First-principles data

Q: What does r2SCAN+rVV10 give for a single Co adatom at a close-packed step of fcc Co(100) (remark: this method missed its lab check on metal adatoms)?
A: The adsorption energy at the step's foot, from the free atom (negative if bound) is -4.561 eV.

Q: What does RPBE give for a single Pd adatom at a close-packed step of Al(100) (remark: the same calculation in r2SCAN+rVV10 missed its lab check on metal adatoms)?
A: The adsorption energy at the step's foot, from the free atom (negative if bound) is -4.452 eV.

Task: estimate the RPBE result for a single Rh adatom at an A step (with a square microfacet) of Hf(0001) (remark: the same calculation in r2SCAN+rVV10 missed its lab check on metal adatoms; the slab's magnetism may be an artefact).
Answer: adsorption energy at the step's foot, from the free atom (negative if bound) -6.852 eV

Task: estimate the GGA-PBEsol result for a single Al adatom at an A step (with a square microfacet) of Au(111) (remark: the same calculation in r2SCAN+rVV10 missed its lab check on metal adatoms; the adatom is metastable, as it's lower once it enters or rearranges the surface).
Answer: adsorption energy at the step's foot, from the free atom (negative if bound) -4.684 eV